compound & symmetry & case & theory & remark & result \\
\hline
tetragonal Li$_2$ClI & P4mm & - & PBE+D3(BJ) & - & density 3.276 g/cm³; mean distance to the nearest neighbour 2.486 Å; lattice constant a 4.611 Å; lattice constant c 4.201 Å; mean distance from the Li site to its 8 nearest neighbours 2.930 Å \\
CsKTeCl6 & F-43m & +1% uniaxial strain along [110] & PBEsol & - & theoretical smallest direct gap 2.794 eV \\
rhombohedral Fe$_4$Ni & R$\bar{3}$m & - & PBE & - & energy of formation 0.03 eV per atom \\
rhombohedral LiAuTa$_2$O$_6$ & R3 & - & SevenNet-l3i5 (machine-learned potential) & - & lowest optical phonon at the zone centre (negative if imaginary) 48.57 cm⁻¹ \\
Sn2Ge3Si3 & P3m1 & - & PET-OMAD-S (machine-learned potential) & - & bulk modulus 63 GPa \\
NbInS2 & P-6m2 & - & LDA & doubtful & mean Fermi velocity 4.465 10⁵ m/s \\
monoclinic Fe$_4$CoMn & Pm & - & PBEsol & - & net moment 1.94 μB per atom \\
tetragonal Cd$_7$Sn & P4/mmm & - & LDA & - & lowest optical phonon at the zone centre (negative if imaginary) 30.15 cm⁻¹ \\